{"compound": "zinc-blende GaAs", "space_group": "F-43m", "system": "interstitial Al, charge +3", "method": "hybrid DFT (HSE06)", "aluminum–arsenic distance for the 4 closest arsenic neighbors [Å]": 2.48, "stretching force constant between aluminum and each of its 4 nearest arsenic atoms [eV/Å²]": 4.6, "aluminum–gallium distance for the 6 closest gallium neighbors [Å]": 2.96, "stretching force constant between aluminum and each of its 6 nearest gallium atoms [eV/Å²]": 1.9}
{"compound": "c-[CCH₂CH₂CH(O)CHCH₂CH₂CH]* + O* → c-[CCH(O)CH₂CH₂CCHCH₂CH₂]* + OH* on Ru(0001)", "method": "rev-vdW-DF2", "remark": "this method missed its lab check", "transition-state energy relative to the separately adsorbed reactants [eV]": 1.37}
{"compound": "bare Cu(111) slab", "system": "inhibitor layer of pentanenitrile (bound by BuCN → C5H8N* + ½ H2), A = 1.48 nm² per cell", "method": "optB88-vdW//r2SCAN+rVV10", "remark": "r2SCAN+rVV10 missed its lab check on layers' densities and losses; the full layer is unfavourable at 200 °C and 100 Pa; this layer may not form", "reaction energy per additional molecule on increasing the coverage from 5.4 to 6.1 nm⁻² [eV]": 0.27, "reaction energy per additional molecule on increasing the coverage from 6.1 to 6.7 nm⁻² [eV]": 0.85}
{"compound": "pristine AlN(101̄0)", "system": "ordered monolayer of the thiol C18H38S (R-SH → RS* + H*, R = octadecyl, H* on a surface anion), areal density 2.59 nm⁻², 2-molecule supercell", "method": "rev-vdW-DF2", "remark": "this kind of calculation missed its lab check; such tilts were far too large", "mean tilt angle θ of the tails relative to the surface normal [degrees]": 63}